DFT results

Bi2InSbTe6 in No. 8, isolated sheet, 1 ML; r2SCAN+D4 (remark: doubtful); electron affinity: 4.77 eV
ordered Sn0.5Si0.5O2(010) in No. 65, film 6.4 angstroms in thickness; PBEsol; electron affinity: 5.94 eV
ordered K0.5Na0.5I(11-20) in No. 166, film 4.7 angstroms in thickness; LDA; electron affinity: 1.52 eV
TiSiN2O in Cc, (010) surface, 8.7 Å film; r2SCAN; electron affinity: 3.17 eV
InN (indium nitride), (11-20) facet, film 5.3 angstroms in thickness; revPBE+D3(BJ); electron affinity: 4.66 eV [measured: InN (P63mc): electron affinity = 5.7 eV]
BiSb in R3m, (11-20) surface, 9.0 Å film; HSE06@PBE; electron affinity: 4.20 eV
Ga3AlIn2N6 in P31m, (10-10) surface, 14.8 Å film; PBE+D3(BJ); electron affinity: 4.16 eV
NbNO(110) in No. 109, film 7.0 angstroms in thickness; HSE06@PBE; electron affinity: 3.81 eV
rutile tin dioxide(100), film 4.8 angstroms in thickness; PBEsol; electron affinity: 6.19 eV [measured: SnO2 (P42/mnm): electron affinity = 4.9 eV]
hexagonal-diamond Ge in P63/mmc, (10-10) surface, 3.5 Å film, hydrogen-capped; HSE06; electron affinity: 3.08 eV
GeSc2Te4(100) in No. 119, film 8.9 angstroms in thickness; PBEsol; electron affinity: 4.24 eV
ordered Mg0.25Cd0.25Zn0.5O(11-20) in No. 156, film 5.0 angstroms in thickness; LDA; electron affinity: 4.22 eV
In2GaAlN4 in P3m1, (11-20) surface, 8.4 Å film; LDA; electron affinity: 4.85 eV
anatase hafnium oxide(110) in No. 141, film 5.7 angstroms in thickness; AM05; electron affinity: 2.51 eV [measured: HfO2 (phase not stated): electron affinity = 2.7 eV]
AlSb in F-43m, (110) surface, 8.7 Å film; HSEsol; electron affinity: 4.06 eV [measured: electron affinity = 3.65 eV (single crystal, (110) face, photoelectric threshold minus gap)]
cubic cadmium selenide(110) in No. 216, film 8.8 angstroms in thickness; PBE; electron affinity: 4.37 eV [measured: CdSe (P63mc): electron affinity = 4.95 eV (approximate value)]